Task: estimate the PBEsol result for Fe on the Ni site in Zn3Ni2Ge (#227) (substituted fraction x = 1/8) (remark: doubtful).
Answer: total spin moment ms of the cell 1.746 μB

Q: What does HSE06 give for Al substituting for Si in ZrCoSi (P4/nmm) (1 in 8)?
A: The substitution energy E_sub is 1.4 eV.

Task: estimate the r²SCAN result for the (100) surface of CaIrSn3 (I4mm) (7.1 Å film).
Answer: nearest-neighbor distance averaged over all atoms 2.743 Å and shortest interatomic distance 2.544 Å

Q: What does PBEsol+U give for SnCuSbSe3 (#11)?
A: The calculated lowest direct band-gap energy E_dir is 0.388 eV.

Q: What does HSE06 give for Sr substituting for Ba (5-fold site) in Ba3WO6 (C2/m) (1 in 12)?
A: The calculated largest eigenvalue gap in the neighborhood of the Fermi level is 4.103 eV and the calculated HOMO-LUMO gap is 4.103 eV.

Q: What does PBEsol give for the (010) surface of Ca3Sc2HfAs6 (C2/m) (5.9 Å film)?
A: The work function Φ is 4.0 eV.

Q: What does PET-OMat-S (machine-learned potential) give for the BiAlS2 (110) surface (#13) (9.6 Å thick film)?
A: The γ_surf is 0.4 J m⁻².

Task: estimate the PBEsol result for F on the O site in Eu2OI2 (#72) (substituted fraction x = 1/6) (remark: doubtful).
Answer: total spin moment ms of the cell 84.7 μB and largest on-site spin moment 6.715 μB

Task: estimate the r2SCAN+rVV10 result for VMoMn4 (F-43m).
Answer: density of states N(E) averaged over approximately EF ± 0.4 eV 1.325 states/eV per atom

Task: estimate the r²SCAN result for the (001) surface of TiPd2 (I4/mmm) (4.3 Å film).
Answer: nearest-neighbor distance averaged over all atoms 2.716 Å, slab thickness d between the centres of the outermost atoms 2.913 Å and shortest interatomic distance 2.716 Å

Task: estimate the HISS result for the (110) surface of CuBO2 (I-42d) (6.1 Å film).
Answer: calculated band gap 4.3 eV

Task: estimate the HISS result for the ScSe2 (001) surface (#12) (20.9 Å thick film).
Answer: calculated lowest direct band-gap energy E_dir 2.307 eV